Q: What does r²SCAN give for Pt_Ta (site 1 of 2) in 6R-TaSe2 (space group R3m) (1 out of 8)?
A: The density of states within about 0.4 eV of the Fermi level is 0.497 states/eV per atom.

Task: estimate the HSE06 result for a (101)-oriented surface of Sc2TiZn3 intermetallic (space group P4/mmm) (film 12.3 angstroms in thickness).
Answer: work function 3.61 eV

Q: What does r²SCAN give for a (100)-oriented film of potassium gold bromide (KAuBr3) (around 11 Å in thickness, indices relative to the ordered structure's axes, outermost Br exchanged for Cl)?
A: The ionization potential is 5.49 eV.

Q: What does MACE-MPA-0 (machine-learned potential) give for FePd2Pt2 intermetallic (space group Cm)?
A: The formation energy is -0.13 eV per atom.

Task: estimate the LDA result for ordered Cd0.2Zn0.8Se0.8Te0.2 (space group Imm2).
Answer: calculated band gap 0.41 eV

Q: What does HSE06 give for a (10-11)-oriented film of iron tin germanide (Fe3SnGe) (around 8 Å in thickness, indices relative to the ordered structure's axes, outermost Fe exchanged for Ru)?
A: The density of states within about 0.2 eV of the Fermi level is 0.394 states/eV per atom, the spin polarisation near the Fermi level is -6.30 % and the largest spin moment on one atom is 2.958 μB.

Task: estimate the HISS result for V_Se⁰ (site 1 of 4) in a sheet of Mo3S2Se4 (periodic cell with 27 atoms) (remark: doubtful).
Answer: electron affinity 4.23 eV

Q: What does PBEsol give for La_Ba in barium strontium arsenide (Ba3SrAs) (space group R-3m) (1 out of 21)?
A: The substitution energy is 0.32 eV.

Task: estimate the r²SCAN result for N_i⁰ in vanadium aluminum nitride (V2AlN) (space group R-3m) (periodic cell with 28 atoms).
Answer: density of states within about 0.4 eV of the Fermi level 0.767 states/eV per atom

Task: estimate the r²SCAN result for Ni substituting for Au in MgYAu2 (space group Fm-3m) (1 in 16).
Answer: substitution energy 1.40 eV

Q: What does PET-OMat-S (machine-learned potential) give for vanadium tungsten germanide (V3W3Ge2) (space group R32)?
A: The elastic constant C44 is 119.1 GPa, the Poisson's ratio (Hill average) is 0.283, the longitudinal speed of sound in a polycrystal is 5.461 km/s, the transverse speed of sound in a polycrystal is 3.003 km/s and the elastic Debye temperature is 408.5 K.

Task: estimate the MS-B86bl result for hafnium scandium arsenide (HfScAs) (space group Pmm2) (remark: doubtful).
Answer: extinction coefficient at 589 nm 2.571

Q: What does r2SCAN+SOC give for Sc_Al⁰ (next to 6 Al and 8 Sc) in Sc4IrAl3 intermetallic (space group Pmmm) (pure-element reservoirs, 32-atom supercell)?
A: The formation energy is 1.44 eV.

Q: What does r2SCAN+SOC give for a (10-10)-oriented surface of lutetium silver telluride (LuAgTe2) (space group P-3m1) (film 11.1 angstroms in thickness)?
A: The ionization potential is 5.19 eV.

Q: What does MS-PBEl give for the (101) surface of Ti3Sb (space group I4/mcm) (9.3 Å film) (remark: doubtful: it includes the strain energy of another functional's geometry)?
A: The surface energy is 1.55 J/m².

Q: What does PBEsol give for Si_Ni in hcp Ni (1 out of 36)?
A: The density of states within about 0.4 eV of the Fermi level is 1.573 states/eV per atom, the spin polarisation near the Fermi level is -63.89 % and the largest spin moment on one atom is 0.687 μB.

Q: What does r²SCAN give for a (100)-oriented surface of Sr2Pd2Ag intermetallic (space group P4/mbm) (film 7.4 angstroms in thickness) (remark: doubtful)?
A: The density of states within about 0.2 eV of the Fermi level is 0.333 states/eV per atom.

Q: What does r²SCAN give for V_Nb⁰ (site 1 of 5) in Nb14MoRh intermetallic (space group P4/mmm) (periodic cell with 32 atoms)?
A: The mean outward shift of the defect site's first shell of neighbours is -0.090 Å and the largest shift of a host atom is 0.090 Å.

Q: What does LDA give for magnesium boride (Mg2B) (space group C2/m)?
A: The density of states within about 0.4 eV of the Fermi level is 0.314 states/eV per atom.

Q: What does HSE06 give for Pb_Al (3-fold site) in IrAl3 intermetallic (space group P63/mmc) (doped with 16.7% lead)?
A: The density of states within about 0.4 eV of the Fermi level is 0.250 states/eV per atom.

Q: What does PBEsol give for the ordered Pt2Ge0.2Si0.8 (110) surface (space group C2/m) (film 10.7 angstroms in thickness)?
A: The density of states within about 0.2 eV of the Fermi level is 0.413 states/eV per atom.

Q: What does HISS give for Fe_Sc (site 3 of 3) in B-type Sc2O3 (1 out of 12)?
A: The calculated widest gap near the Fermi level is 4.797 eV, the calculated gap between filled and empty levels is 4.797 eV, the net spin moment of the cell is 5 μB and the largest spin moment on one atom is 4.162 μB.
Experiment gives undoped Sc2O3 (bixbyite, Ia-3) a band gap of 6.3 eV.

Q: What does AM05 give for a (001)-oriented surface of ruthenium selenide (RuSe2) (space group Pa-3) (film 12.0 angstroms in thickness)?
A: The ionization potential is 4.82 eV.

Q: What does HSE06 give for Lu substituting for Ac in AcHO2 (space group P21) (1 in 8)?
A: The calculated widest gap near the Fermi level is 4.932 eV and the calculated gap between filled and empty levels is 4.932 eV.

Task: estimate the HSE06 result for Hf_Ti in TiVRu intermetallic (space group I4mm) (1 out of 9).
Answer: density of states within about 0.4 eV of the Fermi level 0.359 states/eV per atom

Task: estimate the r²SCAN result for the (311) surface of L12 Pt3Sn (space group Pm-3m) (4.8 Å film).
Answer: work function 5.01 eV

Task: estimate the PBEsol result for Ga2PSb (space group Pmc21).
Answer: bulk modulus 66 GPa

Task: estimate the MEAM (force field) result for Ag3Cu2 intermetallic (space group I4/mmm).
Answer: volume 14.8 Å³ per atom

Task: estimate the r²SCAN result for Pd4NiCuSn2 intermetallic (space group Pmmm).
Answer: lattice constant a 3.891 Å, lattice constant b 4.028 Å and lattice constant c 7.712 Å

Q: What does PBEsol give for Mn2Fe2PdNi5 intermetallic (space group Pmmm)?
A: The mean distance from Mn to its 12 nearest neighbours is 2.524 Å.

Task: estimate the HSE06+D3 result for a sheet of SnWMoS6 (space group Cm) (2 layers).
Answer: cleavage energy 0.26 J/m²

Q: What does PBEsol give for Ir substituting for Fe in Fe (space group Fm-3m) (1 in 27) (remark: doubtful: the cells may be in different spin or electronic states, so their differences needn't come from the stated change)?
A: The net spin moment of the cell is 5.239 μB.